First-principles data

PBE predicts that orthorhombic GeSn in Fmmm, no. 69 (shear strain of +0.75% between the [010] and [100] directions) has an average nearest-neighbor distance ⟨d_NN⟩ of 2.729 Å, a shortest Ge–X distance (X in the first shell) of 2.598 Å and a maximum distance from Ge to its first-shell neighbors of 2.860 Å.
PBE+D3(BJ) predicts that hexagonal Bi₂Br₂SbTa in P6̄m2, no. 187 (in the SbTaBi₂Cl₂ lattice) has an average nearest-neighbor distance ⟨d_NN⟩ of 2.998 Å and a ⟨d⟩ from the Br site to its 3 NNs of 2.979 Å.
PBE predicts that an ultrathin sheet of SbScSe₄Sn has an average nearest-neighbor distance ⟨d_NN⟩ of 2.813 Å, an out-of-plane distance between the outermost atoms of 10.14 Å, a unit cell dimension a of 4.052 Å and a ⟨d⟩ from the Sc site to its 6 NNs of 2.778 Å.
PBE predicts that trigonal Li₃Mg₅ in P3m1, no. 156 (in the Li₃Ag₅ lattice) has an average nearest-neighbor distance ⟨d_NN⟩ of 2.818 Å and a ⟨d⟩ from the Mg site to its 12 NNs of 2.939 Å.
PBE gives YIn4N5 in I4/m (on the lattice of YSc4N5) an average nearest-neighbor distance ⟨d_NN⟩ of 2.253 Å and a ⟨d⟩ from the In site to its 6 NNs of 2.295 Å.
PBE predicts that orthorhombic Ge₆NbZr₂ in C222, no. 21 (in the Ta₂NbGe₆ lattice) has an average nearest-neighbor distance ⟨d_NN⟩ of 2.668 Å and a ⟨d⟩ from the Zr site to its 10 NNs of 2.817 Å.
PBE gives tetragonal Bi₂SnTe₄ in I4̄m2, no. 119 (in the GeBi₂Te₄ lattice) an average nearest-neighbor distance ⟨d_NN⟩ of 3.091 Å and a ⟨d⟩ from the Sn site to its 6 NNs of 3.102 Å.
r2SCAN predicts that monoclinic InN₄Sc₃ in P2₁/m, no. 11 (+1.5% strain along the [100] axis, no transverse cell relaxation) has an average nearest-neighbor distance ⟨d_NN⟩ of 2.254 Å, a shortest In–X distance (X in the first shell) of 2.316 Å and a maximum distance from In to its first-shell neighbors of 2.367 Å.
r2SCAN gives monoclinic Ag₂BiO₃ in Pc, no. 7 (shear strain of +3.38% between the [100] and [010] directions) an average nearest-neighbor distance ⟨d_NN⟩ of 2.148 Å, a shortest O–X distance (X in the first shell) of 2.091 Å and a maximum distance from O to its first-shell neighbors of 2.349 Å.
PBEsol predicts that Ti2GaB in P63/mmc (on the lattice of Ti2GaC) has an average nearest-neighbor distance ⟨d_NN⟩ of 2.290 Å and a ⟨d⟩ from the B site to its 6 NNs of 2.138 Å.
PBEsol gives rhombohedral AsInNi₂O₆ in R3, no. 146 (in the InSbNi₂O₆ lattice) an average nearest-neighbor distance ⟨d_NN⟩ of 1.965 Å and a ⟨d⟩ from the As site to its 6 NNs of 1.914 Å.
r2SCAN predicts that tetragonal Ge₂O₆SiZr in P4/mmm, no. 123 (in the Ge₂ZrTiO₆ lattice) has an average nearest-neighbor distance ⟨d_NN⟩ of 2.026 Å and a ⟨d⟩ from the Si site to its 6 NNs of 1.899 Å.